DFT results

When monoclinic ordered Hf₀.₅Zr₀.₅Mo₂O₈ in C2 is calculated with GW (G₀W₀@r²SCAN), the absorption edge at α = 10 μm⁻¹ is 4.970 eV, the optical reflectivity at a wavelength of 589 nm is 14.19 %, the n(589 nm) is 2.209, the imaginary refractive index (589 nm) is 0.000, the n(193 nm) is 2.718 and the imaginary refractive index (193 nm) is 1.453. When orthorhombic BeZn₃Se₂Te₂ in Pmm2 is calculated with r2SCAN, the absorption edge at α = 10 μm⁻¹ is 2.971 eV, the optical reflectivity at a wavelength of 589 nm is 24.66 %, the n(589 nm) is 2.971, the imaginary refractive index (589 nm) is 0.053, the n(193 nm) is 1.849 and the imaginary refractive index (193 nm) is 2.387. When Sc2In2P3F3 in C2 is calculated with PBEsol0, the absorption edge at α = 10 μm⁻¹ is 2.742 eV, the optical reflectivity at a wavelength of 589 nm is 26.01 %, the n(589 nm) is 3.074, the imaginary refractive index (589 nm) is 0.141, the n(193 nm) is 1.569 and the imaginary refractive index (193 nm) is 1.829. We ran PBEsol on wurtzite-derived Mg₂PN₃ (+1.5% [001] uniaxial strain) and found that its absorption edge at α = 10 μm⁻¹ is 4.921 eV, its optical reflectivity at a wavelength of 589 nm is 13.65 %, its n(589 nm) is 2.172, its imaginary refractive index (589 nm) is 0.000, its n(193 nm) is 2.554 and its imaginary refractive index (193 nm) is 0.953. When orthorhombic CdB₂O₄ in Cccm is calculated with r²SCAN-L, the absorption edge at α = 10 μm⁻¹ is 5.258 eV, the optical reflectivity at a wavelength of 589 nm is 8.657 %, the n(589 nm) is 1.834, the imaginary refractive index (589 nm) is 0.000, the n(193 nm) is 2.089 and the imaginary refractive index (193 nm) is 0.409. When tetragonal CaHF in P4/nmm is calculated with mBJ, the absorption edge at α = 10 μm⁻¹ is 6.542 eV, the optical reflectivity at a wavelength of 589 nm is 4.188 %, the n(589 nm) is 1.515, the imaginary refractive index (589 nm) is 0.000, the n(193 nm) is 1.977 and the imaginary refractive index (193 nm) is 0.069. When epsilon-Bi₂O₃ in Pccn (+2% [100] uniaxial strain) is calculated with HSE06, the absorption edge at α = 10 μm⁻¹ is 4.124 eV, the optical reflectivity at a wavelength of 589 nm is 15.61 %, the n(589 nm) is 2.306, the imaginary refractive index (589 nm) is 0.000, the n(193 nm) is 2.452 and the imaginary refractive index (193 nm) is 1.541. As measured, unstrained Bi2O3 (cubic) has a refractive index of 2.42 (at 589 nm). We ran HSE06 on Ag3AlGa2S6 in P31m (P31m order with 67% unlike pairs) and found that its absorption edge at α = 10 μm⁻¹ is 3.096 eV, its optical reflectivity at a wavelength of 589 nm is 23.27 %, its n(589 nm) is 2.864, its imaginary refractive index (589 nm) is 0.000, its n(193 nm) is 2.527 and its imaginary refractive index (193 nm) is 1.783. When Al3GaP4S12Se4 in P1 is calculated with LAK, the absorption edge at α = 10 μm⁻¹ is 3.889 eV, the optical reflectivity at a wavelength of 589 nm is 17.70 %, the n(589 nm) is 2.453, the imaginary refractive index (589 nm) is 0.000, the n(193 nm) is 2.203 and the imaginary refractive index (193 nm) is 1.363. When trigonal Mg₅HgS₄Se₂ in P3m1 (-4.5% isotropic strain within the (112̄0) plane) is calculated with HSE06, the absorption edge at α = 10 μm⁻¹ is 4.245 eV, the optical reflectivity at a wavelength of 589 nm is 14.98 %, the n(589 nm) is 2.263, the imaginary refractive index (589 nm) is 0.006, the n(193 nm) is 2.807 and the imaginary refractive index (193 nm) is 0.879. When trigonal InSiTe₃ in P3̄1m (shear strain of +3% between the [112̄0] and [11̄00] directions) is calculated with HSE06+D3(BJ), the absorption edge at α = 10 μm⁻¹ is 1.839 eV, the optical reflectivity at a wavelength of 589 nm is 37.26 %, the n(589 nm) is 3.905, the imaginary refractive index (589 nm) is 0.915, the n(193 nm) is 1.704 and the imaginary refractive index (193 nm) is 2.581. We ran r²SCANh on tetragonal SNF in P4̄2₁c and found that its absorption edge at α = 10 μm⁻¹ is 5.360 eV, its optical reflectivity at a wavelength of 589 nm is 9.327 %, its n(589 nm) is 1.879, its imaginary refractive index (589 nm) is 0.000, its n(193 nm) is 1.972 and its imaginary refractive index (193 nm) is 1.100. When Mg2PbZnTe4 in Pm (+0.5% uniaxial strain along [100]) is calculated with r2SCAN, the absorption edge at α = 10 μm⁻¹ is 2.246 eV, the optical reflectivity at a wavelength of 589 nm is 30.89 %, the n(589 nm) is 3.475, the imaginary refractive index (589 nm) is 0.298, the n(193 nm) is 1.516 and the imaginary refractive index (193 nm) is 2.162. When triclinic Lu₂ScCuO₆ in P1̄ is calculated with HSE06, the absorption edge at α = 10 μm⁻¹ is 2.723 eV, the optical reflectivity at a wavelength of 589 nm is 18.95 %, the n(589 nm) is 2.542, the imaginary refractive index (589 nm) is 0.003, the n(193 nm) is 1.978 and the imaginary refractive index (193 nm) is 0.428. When orthorhombic LaMoN₃ in Ama2 is calculated with GW (G₀W₀@r²SCAN), the absorption edge at α = 10 μm⁻¹ is 2.834 eV, the optical reflectivity at a wavelength of 589 nm is 25.63 %, the n(589 nm) is 3.048, the imaginary refractive index (589 nm) is 0.090, the n(193 nm) is 2.357 and the imaginary refractive index (193 nm) is 1.734. When Ca2SnSe4 in Cmmm is calculated with r2SCAN, the absorption edge at α = 10 μm⁻¹ is 2.331 eV, the optical reflectivity at a wavelength of 589 nm is 22.59 %, the n(589 nm) is 2.769, the imaginary refractive index (589 nm) is 0.319, the n(193 nm) is 2.124 and the imaginary refractive index (193 nm) is 2.138. We ran SCAN on hexagonal CdO in P6₃mc and found that its absorption edge at α = 10 μm⁻¹ is 1.674 eV, its optical reflectivity at a wavelength of 589 nm is 13.46 %, its n(589 nm) is 1.968, its imaginary refractive index (589 nm) is 0.535, its n(193 nm) is 1.678 and its imaginary refractive index (193 nm) is 0.587. As measured, CdO (Fm-3m) has a refractive index of 2.49 (at 670.8 nm, 298 K). We ran r2SCAN on gamma-TeO₂ in P2₁2₁2₁ (+2% [001] uniaxial strain) and found that its absorption edge at α = 10 μm⁻¹ is 3.893 eV, its optical reflectivity at a wavelength of 589 nm is 15.15 %, its n(589 nm) is 2.275, its imaginary refractive index (589 nm) is 0.000, its n(193 nm) is 2.175 and its imaginary refractive index (193 nm) is 1.308. Experiment gives unstrained TeO2 (phase not stated) a refractive index of 2.26 (at 633 nm, circularly polarised light). When hexagonal MoS₂ in P6̄m2 is calculated with HSE06+D3(BJ), the absorption edge at α = 10 μm⁻¹ is 2.272 eV, the optical reflectivity at a wavelength of 589 nm is 36.41 %, the n(589 nm) is 4.041, the imaginary refractive index (589 nm) is 0.093, the n(193 nm) is 2.270 and the imaginary refractive index (193 nm) is 2.485. Measurements on MoS2 (hexagonal, P63/mmc) find a refractive index of 4.7 (at 589 nm, single value for anisotropic crystal). When tetragonal ordered Cs₀.₅K₀.₅CuC₂ in P4/mmm (constrained to the KRbCu₂C₄ lattice) is calculated with PBEsol, the absorption edge at α = 10 μm⁻¹ is 2.179 eV, the optical reflectivity at a wavelength of 589 nm is 18.91 %, the n(589 nm) is 2.462, the imaginary refractive index (589 nm) is 0.398, the n(193 nm) is 1.690 and the imaginary refractive index (193 nm) is 0.399. We ran HSE06 on rhombohedral Mn₃WO₆ in R3̄ (remark: not the ground state) and found that its absorption edge at α = 10 μm⁻¹ is 2.724 eV, its optical reflectivity at a wavelength of 589 nm is 18.88 %, its n(589 nm) is 2.537, its imaginary refractive index (589 nm) is 0.000, its n(193 nm) is 2.402 and its imaginary refractive index (193 nm) is 0.971. When alpha-V₂O₅ is calculated with rev-vdW-DF2, the absorption edge at α = 10 μm⁻¹ is 2.281 eV, the optical reflectivity at a wavelength of 589 nm is 28.67 %, the n(589 nm) is 3.303, the imaginary refractive index (589 nm) is 0.071, the n(193 nm) is 1.974 and the imaginary refractive index (193 nm) is 1.821. Measurements on it find a refractive index of 2.42. When cubic perovskite KNbO₃ is calculated with rSCAN, the absorption edge at α = 10 μm⁻¹ is 2.826 eV, the optical reflectivity at a wavelength of 589 nm is 20.04 %, the n(589 nm) is 2.621, the imaginary refractive index (589 nm) is 0.000, the n(193 nm) is 1.168 and the imaginary refractive index (193 nm) is 0.275. As measured, KNbO3 (Amm2) has a refractive index of 2.3. When Ba3MoO6 in C2/m is calculated with PBEsol, the absorption edge at α = 10 μm⁻¹ is 2.960 eV, the optical reflectivity at a wavelength of 589 nm is 19.91 %, the n(589 nm) is 2.612, the imaginary refractive index (589 nm) is 0.000, the n(193 nm) is 2.551 and the imaginary refractive index (193 nm) is 0.845.